Computed values

| formula | space group | case | functional | remark | result | expt. |
|---|---|---|---|---|---|---|
| monoclinic FeO (iron monoxide) | C2/c, monoclinic | - | r²SCAN+U | - | bulk modulus B0 162 GPa | FeO (Fm-3m): bulk modulus = 146 GPa (298 K, isothermal, Birch-Murnaghan fit, static compression) |
| trigonal WGa2MgO4Se2 | P3m1, trigonal | - | r²SCAN+rVV10 | - | theoretical density 6.72 g/cm^3; ΔE vs. competing phases 127 meV/atom; cohesive energy Ec 5.08 eV per atom | - |
| trigonal HfLuPO2 | P3m1, trigonal | - | r2SCAN | - | high-frequency dielectric constant ε∞ (r2SCAN) 7.96 | - |
| orthorhombic Bi3Sn2Cu | Imm2, orthorhombic | - | HSE06, intrinsic part, bands filled at 300 K | - | intrinsic spin Hall conductivity calculated with HSE06 141 ħ/e S/cm; HSE06 spin Hall conductivity with spin polarization parallel to the spin current 159 ħ/e S/cm | - |
| orthorhombic AgPdMg2GeSb | Pmm2, orthorhombic | substrate: InAs(001) | r²SCAN+rVV10 | - | lattice mismatch strain with the InAs(001) substrate at the best simple match 2.2 %; minimum coincidence cell area A_min on InAs(001) for misfit up to 2% 55 Å² | - |
| K2Sn6Si2B19N19(PF6)F21 | P3 | - | HSE06 | - | theoretical energy band gap 4.74 eV | - |
| hexagonal Bi2InRh3 | P-6, hexagonal | - | rev-vdW-DF2 | - | net spin moment 0.00 μ_B/atom | - |
| orthorhombic BeLiP | Pnma, orthorhombic | start: r²SCAN, carriers: electrons | G₀W₀@r²SCAN | - | smallest principal electron effective mass (G₀W₀) 0.37 m0; electron effective mass m* from one-shot GW along the axis of largest mass 0.90 m0; assured DOS mass md* for electrons from G₀W₀ 2.15 m0; G0W0 Fermi surface complexity factor for electrons 9.4; assured G₀W₀ conduction-band complexity factor 8.5 | - |
| hexagonal AlPt2Sc | P6_3/mmc, hexagonal | spin-orbit: if heavy | the Boltzmann equation for a metal (r²SCAN, scaled by Ziman's formula, with PBEsol's spin-orbit correction) | - | phonon-limited resistivity at 77 K from the Ziman formula (r2SCAN, including any spin-orbit correction) 4.20 μΩ cm | - |
| tetragonal PdCaSi3 (100) surface | I4mm, tetragonal | - | r2SCAN | - | E_vac − EF 3.98 eV | - |
| tetragonal ZrScN2 | P4/mmm, tetragonal | - | r2SCAN | - | shear modulus μ 173 GPa; modulus of elasticity 418 GPa | - |
| LuCuZn2Te4 | R3m | - | r²SCAN+rVV10 | - | V/N 27.5 Å3/atom | - |
| tetragonal TaHgO3 | P-4n2, tetragonal | - | HSE06 | - | theoretical minimum direct energy gap 4.49 eV | - |
| trigonal BeNi2Si2 (10-10) surface | P-3m1, trigonal | no spin | r2SCAN | - | E_vac − EF 4.70 eV | - |
| rhombohedral WCu2O4 | R-3, rhombohedral | - | r2SCAN | - | shear modulus μ 19 GPa; modulus of elasticity 52 GPa | - |
| orthorhombic Mn2PbTlSeBr5 | Amm2, orthorhombic | wavelength: 193 | HSE06 | - | refractive index n at 193 nm from the HSE06 band structure 2.07; optical birefringence at a wavelength of 193 nm based on the HSE06 electronic structure 0.198 | - |
| grossular (Al2Ca3Si3O12) | - | - | GW (G₀W₀@r²SCAN) | - | theoretical energy band gap 8.56 eV | - |
| cubic ordered Mg0.25Zn0.75 | Pm-3m, cubic | - | PBEsol | - | theoretical density 5.89 g/cm^3; ΔE vs. competing phases 85 meV/atom; total DOS at the Fermi energy 0.31 per eV per atom | - |
| chalcopyrite zinc tin diphosphide | - | - | HSE06 with spin-orbit coupling where it matters, averaged at 300 K | - | average hole effective mass (HSE06) 0.49 m0 | - |
| hexagonal WS2 (tungsten(IV) sulfide) | P6_3/mmc, hexagonal | (0001) surface | r²SCAN+rVV10 | - | surface energy σ 0.19 J m-2 | - |
| tetragonal Cu2CsSe2 | I4/mmm, tetragonal | - | r²SCAN, for the best-conducting or the mean polarisation | - | Epl of the lowest plasmon mode (best-conducting or average polarization) 1.35 eV | - |
| rhombohedral AlIrY2H12 | R3m, rhombohedral | - | r²SCANh | - | formation energy -0.47 eV per atom | - |
| orthorhombic CuCsGeSe3 (011) surface | Fddd, orthorhombic | - | r2SCAN | - | ionization potential 3.86 eV | - |
| PbSnGe2Te4 | R3m | - | r²SCAN+rVV10 | without LO-TO splitting | highest-frequency Γ mode without LO–TO splitting 162 cm^-1 | - |